harmonic transition-state theory on rev-vdW-DF2 predicts that the step in which adsorbed CCHO and adsorbed O react to give adsorbed CCO and adsorbed OH on Ru(101̄1) (remark: this method missed its lab check on barriers) has a log10 of the forward rate constant in s⁻¹ (200 °C, per site at unit coverages) of -2.0, a log10 of the forward rate constant in s⁻¹ (300 °C, per site at unit coverages) of 0.9, a log10 of the forward rate constant in s⁻¹ (400 °C, per site at unit coverages) of 2.9 and a log10 of the backward rate constant in s⁻¹ (300 °C, per site at unit coverages) of 1.8.